DFT results

DFT-PBEsol predicts that LaPt2Zn2 (P4/mmm, tetragonal) has a calculated band gap of 0.00 eV.
DFT (LDA) predicts that Au2GaSn2 (Cmc2_1, orthorhombic) (+2.4% uniaxial strain along [010], other dimensions held) has a calculated band gap of 0.00 eV.
HSE03 predicts that BiF3 (P63/mmc) has a calculated band gap of 6.52 eV.
GW (G0W0 from r2SCAN) gives In4Al2P3Sb2As (R3) (-0.75% biaxial strain in the (10-10) plane) a calculated band gap of 0.55 eV.
DFT-HSE06 gives Sc4Al3N7 (R3m, rhombohedral) a calculated band gap of 1.37 eV.
DFT-HSE06 gives RbIBr (Cm, monoclinic) a calculated band gap of 1.90 eV.
PBEsol+D3(BJ) gives Ga4P3Bi (I-42m) a calculated band gap of 0.58 eV.
DD-r2SCANH predicts that C4H4N2O3 (P-1, triclinic) has a calculated band gap of 5.40 eV.
sX-LDA predicts that CsKTeSe (P3m1, trigonal) (on the lattice of CsRbTeSe) has a calculated band gap of 1.01 eV.
DFT-HSE06 gives Y3MnAl3SiGe (P-6, hexagonal) (no spin) a calculated band gap of 0.00 eV.
DFT-r2SCAN gives InAl5As3P3 (P3m1, trigonal) (-0.75% uniaxial strain along [11-20]) a calculated band gap of 0.88 eV.
HSEsol gives NaLiCa2Br6 (R3, rhombohedral) (on the lattice of NaLiCa2Cl6) a calculated band gap of 6.14 eV.
DFT-PBEsol predicts that ordered In0.25Sc0.75N (R3m, rhombohedral) (+1.2% biaxial strain in the (0001) plane) has a calculated band gap of 1.80 eV.
DFT-HSE06 gives Cr4Fe2AlGa (Pmmn, orthorhombic) (-3% biaxial strain in the (010) plane) a calculated band gap of 0.00 eV.
DFT-HSE06 gives Sr3LaTa2Fe2O12 (P1) (spins ferromagnetic) a calculated band gap of 0.00 eV.
Measurements on unstrained LaTaN2O (perovskite) find an optical gap of 2.0 eV (powder, from absorption onset wavelength, diffuse reflectance). DFT-r2SCAN gives LaTaN2O (Fmmm) (-1.5% uniaxial strain along [100]) a calculated band gap of 1.04 eV.
r2SCAN+SOC predicts that Sc4AsTeSe3 (P1) (P1 order) has a calculated band gap of 0.00 eV.
HSE06+D3(BJ) gives HfTi2Te6 (P-31m, trigonal) (+1.2% biaxial strain in the (0001) plane) a calculated band gap of 0.00 eV.
DFT-PBEsol gives CaMnCl6 (R-3, rhombohedral) a calculated band gap of 1.35 eV.
DFT-PBEsol gives WCr2PtC (P4/mmm) (+1% biaxial strain in the (001) plane, other dimensions held) a calculated band gap of 0.00 eV.
DFT-r2SCAN predicts that Lu3C2 (P-3m1) (on the lattice of Sc3C2) has a calculated band gap of 0.00 eV.
HSE06+D3(BJ) predicts that CuAsSe4 (C2/m, monoclinic) has a calculated band gap of 0.00 eV.
DFT-r2SCAN gives Ba2ZnSeO6 (R-3m, rhombohedral) (on the lattice of Ba2ZnTeO6) a calculated band gap of 1.25 eV.
As measured, Sr2FeNbO6 (cubic double perovskite, Fm-3m) has a band gap of 2.06 eV. DFT-HSE06 predicts that strontium iron niobate (I4/m, tetragonal) (remark: not the ground state; doubtful: the step to a band edge, which was taken from another method's bands, may not hold here) has a calculated band gap of 1.70 eV.